DFT results

## gas-phase abstraction Cu(P(CH3)3)(acac) + CH3 → Cu(CH3C(O)CHC(CH2)O)(P(CH3)3) + CH4, acac: acetylacetonate
ωB97X-D3(BJ) results
partial atomic charge (Hirshfeld) on Cu in product 1: 0.28 e
length of the newly formed C–H bond in the second product: 1.10 Å
Mayer bond order of the new C-H bond in the second product: 1.00
net charge on C in the second product from Hirshfeld population analysis: -0.17 e